First-principles data

Se5S3 (P1) by HSE06+D3(BJ) (remark: doubtful: it includes the strain energy of another functional's geometry) -> alloy formation energy referenced to the C2/c phases of selenium and sulfur 30.74 meV per atom